1. TiNiSi2 [P4/mmm], -3% biaxial strain in the (001) plane: PBEsol a 3.662 angstrom, unit-cell parameter c 3.590 angstrom, ρ 5.613 g/cm^3, mean nearest-neighbor separation 2.564 angstrom, shortest bond length from Ti to its first coordination sphere 2.564 angstrom, d_max from Ti to its first coordination shell 2.589 angstrom